First-principles data

crystal, space group, method, result
Ba₄CuZn₂Si₂₀, "Ama2, no. 40", r²SCAN, average Bader volume per Ba atom 25.9 Å^3; average Bader volume per Cu atom 17.1 Å^3; average Bader volume per Zn atom 17.5 Å^3; average Bader volume per Si atom 20.3 Å^3
CaYCuAs₂, "P6₃mc, no. 186", r²SCAN, average Bader volume per Ca atom 14.0 Å^3; average Bader volume per Y atom 15.5 Å^3; average Bader volume per Cu atom 16.2 Å^3; average Bader volume per As atom 32.0 Å^3